Simulation summary

Ir(111) (clean surface), reaction Ru(EtCp)2 → Ru(EtCp)* + EtCp* (Ru(EtCp)2 = bis(ethylcyclopentadienyl)ruthenium) at a full inhibitor layer of (dimethylamino)trimethylsilane (bound by SiMe3(NMe2) → SiC5H14N* + ½ H2; 1.9 per nm²), 1.59 nm² supercell by r²SCAN+rVV10 (remark: the inhibitors move aside, over an unknown barrier) → d(Ru–C)_TS, shortest of 5 reacting pairs 2.52 angstrom, TS Ru–C distance (reacting, longest of 5) 4.66 angstrom, reacting Ru-Ir distance at the transition state 2.54 angstrom, reacting C-Ir distance at the transition state 2.39 angstrom
bare Ru(0001), reaction Ru(tmm)(CO)3 → Ru(tmm)(CO)2* + CO* (Ru(tmm)(CO)3 = tricarbonyl(trimethylenemethane)ruthenium) at a full inhibitor layer of phenol (bound by phenol → C6H5O* + ½ H2; 2.5 per nm²), 1.57 nm² cell by r²SCAN+rVV10 (remark: the inhibitors move aside, over an unknown barrier) → TS Ru···C distance, shorter reacting contact 2.50 angstrom, larger reactive Ru-C separation at the transition state 3.03 angstrom, reacting Ru-Ru distance at the TS 2.67 angstrom
bare TiN(100), reaction Ru(tmm)(CO)3 → Ru(tmm)(CO)2* + CO* (Ru(tmm)(CO)3 = tricarbonyl(trimethylenemethane)ruthenium) at a full inhibitor layer of pinacolborane (bound by HBpin → HBpin*; 2.2 per nm²), less one molecule per cell,, 1.78 nm² cell by r²SCAN+rVV10 (remark: an unconfirmed saddle; its electronic state is in doubt; the inhibitors move aside, over an unknown barrier) → reacting Ru-C distance at the transition state 2.57 angstrom, reacting C-Ti distance at the transition state 2.25 angstrom
Cu(111) (clean surface), reaction Ru(tmm)(CO)3 → Ru(tmm)(CO)2* + CO* (Ru(tmm)(CO)3 = tricarbonyl(trimethylenemethane)ruthenium) at a full inhibitor layer of isopropanol (bound by iPrOH → C3H7O* + ½ H2; 3.4 per nm²), 1.48 nm² supercell by r²SCAN+rVV10 (remark: the inhibitors move aside, over an unknown barrier) → reacting Ru-C distance at the transition state 2.36 angstrom, reacting C-Cu distance at the transition state 1.87 angstrom